First-principles data

Formula	Space group	Method	Remark	Result
Li₃CuCl₄	R3m, #160	DFT (r2SCAN)	-	hole eff. mass (directional harmonic avg.) 1.713 m₀
ordered Mg₀.₂₅Hg₀.₇₅S	P-43m, #215	DFT (PBEsol)	-	hole eff. mass (directional harmonic avg.) 0.156 m₀; G_Hill 16.03 GPa; E_Hill 44.12 GPa; C11 70.98 GPa; C12 53.60 GPa
Sr2Bi2O2S3	C2/m	DFT (r2SCAN)	-	hole eff. mass (directional harmonic avg.) 0.552 m₀
LiTeO₃F	C2/m, #12	r²SCAN+D3(BJ)	doubtful	hole eff. mass (directional harmonic avg.) 4.427 m₀
SnSi5P8	Pm	r²SCAN+SOC	doubtful: the gap is so narrow that the bands may be inverted	hole eff. mass (directional harmonic avg.) 0.764 m₀
NaGaGeO₄	I-4, #82	DFT (r2SCAN)	-	hole eff. mass (directional harmonic avg.) 2.663 m₀
SrSb2O4	C2/m	mTASK	-	hole eff. mass (directional harmonic avg.) 1.585 m₀
Al₃PAs₂	Cmc2₁, #36	DFT (r2SCAN)	-	hole eff. mass (directional harmonic avg.) 0.385 m₀
Ba₂LaTaS₆	R-3, #148	r²SCAN+D3(BJ)	doubtful	hole eff. mass (directional harmonic avg.) 0.490 m₀
RbKAgAs	P2₁/m, #11	DFT (LDA)	doubtful	hole eff. mass (directional harmonic avg.) 2.822 m₀
KLiMgS₂	I-4m2, #119	LAK	-	hole eff. mass (directional harmonic avg.) 1.241 m₀
Sb₂GeO₅	Cmc2₁, #36	DFT (PBEsol)	-	hole eff. mass (directional harmonic avg.) 2.373 m₀; G_Hill 32.77 GPa; E_Hill 83.84 GPa; νH 0.279; longitudinal sound speed in the polycrystalline material 4.282 km/s
ordered In₀.₅Al₀.₅Te	C2/m, #12	DFT (r2SCAN)	-	hole eff. mass (directional harmonic avg.) 0.799 m₀
In2SrCl2Br2	C2/m	DFT (LDA)	-	hole eff. mass (directional harmonic avg.) 0.894 m₀
anti-Ruddlesden-Popper Sr₄Sb₂O	I4/mmm, #139	DFT (r2SCAN)	-	hole eff. mass (directional harmonic avg.) 0.316 m₀; G_Hill 30.85 GPa; E_Hill 75.35 GPa; C11 94.69 GPa; C12 21.07 GPa
K₂SF₄Cl₂	I4/m, #87	DFT (PBEsol)	-	hole eff. mass (directional harmonic avg.) 1.432 m₀
YAgSSe	Cmm2, #35	DFT (r2SCAN)	-	hole eff. mass (directional harmonic avg.) 0.601 m₀; structural energy difference relative to the P21 form 0.45 meV/atom
La3Tl3Se2STe3	Cm	optB88-vdW	-	hole eff. mass (directional harmonic avg.) 0.337 m₀; formation energy referenced to the R3m phases of LaTlSeTe and LaTlSTe 0.633 meV/atom
ZnTiF₆	C2/m, #12	DFT (r2SCAN)	doubtful	hole eff. mass (directional harmonic avg.) 1.360 m₀
BaCa2Pb3S6	C2/m	DFT (PBEsol)	-	hole eff. mass (directional harmonic avg.) 0.339 m₀; G_Hill 30.54 GPa; E_Hill 77.55 GPa; maximum zone-centre phonon frequency ω_max of the modelled cell 251.4 1/cm; formation energy referenced to the R-3m phases of CaPbS₂ and BaPbS₂ 12.74 meV/atom; νH 0.269
CaPbSeO₆	P312, #149	HISS+SOC	doubtful	hole eff. mass (directional harmonic avg.) 5.316 m₀
Sr₂SnI₆	C2/m, #12	rVV10	-	hole eff. mass (directional harmonic avg.) 0.934 m₀; G_Hill 6.44 GPa; E_Hill 16.93 GPa; νH 0.314
BaMgOPo	P6₃mc, #186	DFT (PBEsol)	-	hole eff. mass (directional harmonic avg.) 0.364 m₀; G_Hill 19.61 GPa; E_Hill 50.73 GPa; C11 69.09 GPa; C12 36.05 GPa
CaMgPH	P4/nmm	DFT (r2SCAN)	-	hole eff. mass (directional harmonic avg.) 0.860 m₀
MgGeZn2SO3	Pmm2	r²SCAN+rVV10	doubtful	hole eff. mass (directional harmonic avg.) 3.712 m₀
CSi₉	I-4, #82	DFT (PBEsol)	-	hole eff. mass (directional harmonic avg.) 0.351 m₀; G_Hill 72.17 GPa; E_Hill 177.4 GPa; C11 190.3 GPa; C12 60.35 GPa
RbNaTa2O6	Fm-3m	DFT (PBEsol)	doubtful	hole eff. mass (directional harmonic avg.) 1.504 m₀
Cs₂PbZn₂Se₃S	Cm, #8	PBEsol+D3(BJ)	-	hole eff. mass (directional harmonic avg.) 1.033 m₀
BaHfBi₂O₈	C2/m, #12	HLE17	doubtful	hole eff. mass (directional harmonic avg.) 2.986 m₀
SrGaSb	P3m1, #156	GLLB-SC	-	hole eff. mass (directional harmonic avg.) 0.233 m₀
CaCu₂SiS₄	I-42m, #121	DFT (PBEsol)	-	hole eff. mass (directional harmonic avg.) 0.749 m₀; G_Hill 16.13 GPa; E_Hill 44.91 GPa; C11 113.6 GPa; C12 79.34 GPa
NaBO₂	I-42d, #122	SCAN+rVV10	doubtful	hole eff. mass (directional harmonic avg.) 1.685 m₀